LaNiP (P63/mmc), (10-14) surface plane, terminated by NiP over 2 La by DFT (r2SCAN) → surface energy σ 1.10 J m⁻²
PtRhTe4 (P2/m), (100) surface plane, terminated by 2 Te over PtRh by r2SCAN+rVV10 → surface energy σ 0.36 J m⁻²
BaMgBiF (P4/nmm), (100) surface plane, terminated by BaMgBiF over BaMgBiF by r2SCAN+rVV10 → surface energy σ 0.74 J m⁻²
Fe3Al13 (R3c), (11-20) surface plane, terminated by half a layer of Al over 2 Al by DFT (r2SCAN) → surface energy σ 1.54 J m⁻²
ScNb2Al4 (I4/mmm), (101) surface plane, terminated by half a layer of Sc over Nb by DFT (r2SCAN) → surface energy σ 1.94 J m⁻²
C16H20Cl2FeMnN6O2 (P-1), (010) surface plane, terminated by H over N by r2SCAN+rVV10 → surface energy σ 0.17 J m⁻²
Sr2RhO4 (I41/acd), (103) surface, ending in SrO (out of Sr2RhO2) over O, SrRhO (out of Sr2RhO2), O, O, Sr2RhO2, O, O, Sr2RhO2 and O by DFT (r2SCAN) → surface energy σ 1.26 J m⁻²
Zr2Fe (I4/mcm), (211) surface plane, terminated by Fe over Zr by DFT (r2SCAN) → surface energy σ 1.72 J m⁻²
monoclinic SiAs, (20-1) surface plane, terminated by As over 2 As by r2SCAN+rVV10 → surface energy σ 0.14 J m⁻²
Cs(NH3)OH (P21/c), (001) surface, ending in H (out of CsH2) over O, O, H, CsH (out of CsH2), H, N, H, 2 H, Cs, H, N, N, H, Cs, 2 H, H, N, H and CsH2 by r2SCAN+rVV10 → surface energy σ 0.37 J m⁻²
FeCo (Fd-3m), (111) surface plane, terminated by Fe over Co by DFT (r2SCAN) → surface energy σ 2.65 J m⁻²
Ca2SiO3(OH)2 (Pbca), (010) surface plane, terminated by CaO2 over CaO by DFT (r2SCAN) → surface energy σ 0.95 J m⁻²